Calculated properties

formula	symmetry	system	theory	result	expt.
BaSiO3	P212121	-2.4% biaxial strain in the (001) plane	HSE06+BSE	reflectance at 589 nm 7.866 %; refractive index at 589 nm 1.780	unstrained BaSiO3 (P212121): refractive index 1.67
GdScCu4	Pmna	-	PBEsol	volume 16.2 Å³/atom	-